Simulation summary

DFT (r2SCAN) run on Ir₃O₇ (001) [P1̄], slab: large finished: adsorption energy of H2O by r2SCAN = -0.20 eV
DFT (r2SCAN) run on Ni₂₁Pd₇B (43̄1̄1) [R3̄], slab: large finished: adsorption energy of H2O by r2SCAN = -0.97 eV, adsorption energy of NH3 by r2SCAN = -1.40 eV, adsorption energy of H2O less that of NH3 by r2SCAN = 0.43 eV
DFT (r2SCAN) run on Ti₂Ru₂Rh₂Al₃ (001) [I4/mmm], slab: large finished: adsorption energy of H2O by r2SCAN = -0.71 eV, adsorption energy of NH3 by r2SCAN = -1.04 eV, adsorption energy of H2O less that of NH3 by r2SCAN = 0.33 eV
DFT (r2SCAN) run on Cu₁₇AlP₉ (301) [I4̄m2], slab: large finished: adsorption energy of H2O by r2SCAN = -0.97 eV, adsorption energy of NH3 by r2SCAN = -1.43 eV, adsorption energy of H2O less that of NH3 by r2SCAN = 0.46 eV
DFT (r2SCAN) run on MnP-type NiGe (011), slab: large finished: adsorption energy of H2O by r2SCAN = -0.29 eV, adsorption energy of NH3 by r2SCAN = -0.62 eV, adsorption energy of H2O less that of NH3 by r2SCAN = 0.33 eV
DFT (r2SCAN) run on MgIr5Ag2 [P2/m], (001) surface, slab: large finished: adsorption energy of H2O by r2SCAN = -0.42 eV, adsorption energy of NH3 by r2SCAN = -0.95 eV, adsorption energy of H2O less that of NH3 by r2SCAN = 0.53 eV
DFT (r2SCAN) run on Mo₂Ga₂C (0001) [P6₃/mmc], slab: large finished: adsorption energy of H2O by r2SCAN = -0.71 eV
DFT (r2SCAN) run on Pt₄Ag₃In (101̄1) [R3̄m], slab: large finished: adsorption energy of H2O by r2SCAN = -0.40 eV, adsorption energy of NH3 by r2SCAN = -0.76 eV, adsorption energy of H2O less that of NH3 by r2SCAN = 0.36 eV
DFT (r2SCAN) run on Ta₂W₂Pt (001) [P4/nmm], slab: large finished: adsorption energy of H2O by r2SCAN = -0.53 eV, adsorption energy of NH3 by r2SCAN = -1.02 eV, adsorption energy of H2O less that of NH3 by r2SCAN = 0.49 eV
DFT (r2SCAN) run on Co₃Ni (211) [Pm3̄n], slab: large finished: adsorption energy of H2O by r2SCAN = -0.72 eV, adsorption energy of NH3 by r2SCAN = -1.03 eV, adsorption energy of H2O less that of NH3 by r2SCAN = 0.31 eV
DFT (r2SCAN) run on PbCu₅Pt₂O₁₂ (110) [Pn3̄], slab: large finished: adsorption energy of H2O by r2SCAN = -1.24 eV, adsorption energy of NH3 by r2SCAN = -2.04 eV, adsorption energy of H2O less that of NH3 by r2SCAN = 0.80 eV
DFT (r2SCAN) run on PbCu₄Au₃O₁₂ (110) [Im3̄], slab: large finished: adsorption energy of H2O by r2SCAN = -0.80 eV, adsorption energy of NH3 by r2SCAN = -2.06 eV, adsorption energy of H2O less that of NH3 by r2SCAN = 1.26 eV